Computed values

compound, symmetry, case, functional, work function φ [eV]
Rh3BSb, No. 176, (10-12) face, r2SCAN, 4.61
ZrGe, Pnma, (001) surface, r2SCAN+rVV10, 3.83
LiSr3Pd, No. 2, (1-10) face, r2SCAN, 2.67
Y8C3O2, No. 12, (221) face, r2SCAN+rVV10, 2.65
Y2NiRh4B4, Fmmm, "(133) surface, no spin", r2SCAN, 3.94
Nb6AlSn, Pm-3, (211) surface, r2SCAN, 3.91
HfVIr, Cmcm, (130) surface, r2SCAN, 4.06
V4W3, I4/mmm, (102) surface, r2SCAN, 3.94